First-principles data

formula & case & method & remark & Gibbs free energy of the first intermediate (adduct) relative to the separated reactants at 25 °C [kJ mol⁻¹] & Gibbs free energy of TS2 (Si–O bond formation) relative to the separated reactants at 25 °C [kJ mol⁻¹] & free energy of intermediate 2 (an adduct) with respect to the isolated reactants at 25 °C [kJ mol⁻¹] & G$_{rel}$ of the 3rd TS (Si-Sn bond-breaking step, T = 25 °C, zero at isolated reactants) [kJ mol⁻¹] & ΔG(isolated reactants → IM3) at 25 °C (bond broken and new group on the center in IM3) [kJ mol⁻¹] & free energy of TS4 (2 hydrogen transfers) relative to the isolated reactants at 25 °C [kJ mol⁻¹] \\
\hline
F⁻-induced Si–Sn bond scission in the SiGeSn model cluster SiF$_{3}$-SnH$_{3}$ in water & 1 M etchant, 3 more waters treated explicitly, associative channel & LC-ωPBE-D3(BJ)/SMD//B3LYP-D4 & this method missed its lab check & -14.9 & 3.6 & -9.2 & 16.8 & 2.9 & 1.6 \\